Task: estimate the r2SCAN meta-GGA result for rhombohedral Ba<sub>2</sub>Mg<sub>16</sub>Ga (space group #160).
Answer: Ba 5p orbital occupancy per atom 6.0, E<sub>F</sub>-referenced center of mass of the occupied Ba 5p partial DOS -13.73 eV, Ga 4s orbital occupancy per atom 1.8, E<sub>F</sub>-referenced center of mass of the occupied Ga 4s partial DOS -5.70 eV, Ga 4p orbital occupancy per atom 3.6 and E<sub>F</sub>-referenced center of mass of the occupied Ga 4p partial DOS -1.94 eV

Q: What does r2SCAN+U give for monoclinic Na<sub>2</sub>PbNpBr<sub>8</sub> (space group #10)?
A: The Pb 6s orbital occupancy per atom is 2.0, the barycentre of the filled part of the Pb 6s band referenced to the valence band edge E<sub>v</sub> is -6.74 eV, the Pb 6p orbital occupancy per atom is 1.3, the Np 6d orbital occupancy per atom is 2.2, the Np 5f orbital occupancy per atom is 3.8 and the barycentre of the filled part of the Np 5f band referenced to the valence band edge E<sub>v</sub> is -2.04 eV.

Task: estimate the r2SCAN meta-GGA result for monoclinic ZnSnGe<sub>2</sub>O<sub>6</sub> (space group #15).
Answer: Zn 3d orbital occupancy per atom 9.9, barycentre of the filled part of the Zn 3d band referenced to the valence band edge E<sub>v</sub> -5.42 eV, Sn 5s orbital occupancy per atom 1.6, barycentre of the filled part of the Sn 5s band referenced to the valence band edge E<sub>v</sub> -3.69 eV, Sn 5p orbital occupancy per atom 1.1 and barycentre of the filled part of the Sn 5p band referenced to the valence band edge E<sub>v</sub> -3.32 eV

Task: estimate the r2SCAN meta-GGA result for MgAl2GeO6 (space group C2/c).
Answer: O 2p orbital occupancy per atom 5.2 and barycentre of the filled part of the O 2p band referenced to the valence band edge E<sub>v</sub> -2.87 eV

Task: estimate the r2SCAN meta-GGA result for Ca2Ir4Ge3As (space group P-4m2).
Answer: Ir 5d orbital occupancy per atom 8.2, E<sub>F</sub>-referenced center of mass of the occupied Ir 5d partial DOS -3.10 eV, Ge 4s orbital occupancy per atom 1.5, E<sub>F</sub>-referenced center of mass of the occupied Ge 4s partial DOS -9.59 eV, Ge 4p orbital occupancy per atom 3.0 and E<sub>F</sub>-referenced center of mass of the occupied Ge 4p partial DOS -4.14 eV

Task: estimate the r2SCAN+rVV10 result for cubic lead selenide (space group #221).
Answer: Pb 6s orbital occupancy per atom 1.9, E<sub>F</sub>-referenced center of mass of the occupied Pb 6s partial DOS -7.60 eV, Pb 6p orbital occupancy per atom 1.6, Se 4p orbital occupancy per atom 4.6 and E<sub>F</sub>-referenced center of mass of the occupied Se 4p partial DOS -1.93 eV

Q: What does r2SCAN+rVV10 give for monoclinic C<sub>3</sub>H<sub>5</sub>NO (space group #14)?
A: The C 2p orbital occupancy per atom is 2.7, the barycentre of the filled part of the C 2p band referenced to the valence band edge E<sub>v</sub> is -4.13 eV, the H 1s orbital occupancy per atom is 0.6, the barycentre of the filled part of the H 1s band referenced to the valence band edge E<sub>v</sub> is -5.78 eV, the O 2p orbital occupancy per atom is 4.7 and the barycentre of the filled part of the O 2p band referenced to the valence band edge E<sub>v</sub> is -2.21 eV.

Task: estimate the r2SCAN meta-GGA result for tetragonal WMoSn (space group #139).
Answer: W 5d orbital occupancy per atom 4.8, E<sub>F</sub>-referenced center of mass of the occupied W 5d partial DOS -3.11 eV, Mo 4d orbital occupancy per atom 5.4, E<sub>F</sub>-referenced center of mass of the occupied Mo 4d partial DOS -2.56 eV, Sn 5s orbital occupancy per atom 1.3 and E<sub>F</sub>-referenced center of mass of the occupied Sn 5s partial DOS -8.11 eV

Q: What does r2SCAN meta-GGA give for tetragonal Au<sub>2</sub>AgGe (space group #123)?
A: The Ge 4p orbital occupancy per atom is 2.7 and the E<sub>F</sub>-referenced center of mass of the occupied Ge 4p partial DOS is -4.05 eV.

Task: estimate the r2SCAN+rVV10 result for monoclinic C<sub>12</sub>H<sub>17</sub>KO (space group #4).
Answer: K 3p orbital occupancy per atom 6.0, barycentre of the filled part of the K 3p band referenced to the valence band edge E<sub>v</sub> -13.18 eV, H 1s orbital occupancy per atom 0.7, barycentre of the filled part of the H 1s band referenced to the valence band edge E<sub>v</sub> -5.66 eV, C 2p orbital occupancy per atom 2.9 and barycentre of the filled part of the C 2p band referenced to the valence band edge E<sub>v</sub> -5.36 eV

Q: What does r2SCAN+rVV10 give for rhombohedral Rb<sub>4</sub>CdSb<sub>2</sub> (space group #166)?
A: The Rb 4p orbital occupancy per atom is 6.0, the barycentre of the filled part of the Rb 4p band referenced to the valence band edge E<sub>v</sub> is -11.90 eV, the Cd 4d orbital occupancy per atom is 10, the barycentre of the filled part of the Cd 4d band referenced to the valence band edge E<sub>v</sub> is -8.61 eV, the Sb 5s orbital occupancy per atom is 1.8 and the barycentre of the filled part of the Sb 5s band referenced to the valence band edge E<sub>v</sub> is -7.72 eV.

Q: What does r2SCAN+rVV10 give for Tl2Ag2HfSe4 (space group C2/m)?
A: The Se 4p orbital occupancy per atom is 4.6 and the barycentre of the filled part of the Se 4p band referenced to the valence band edge E<sub>v</sub> is -2.85 eV.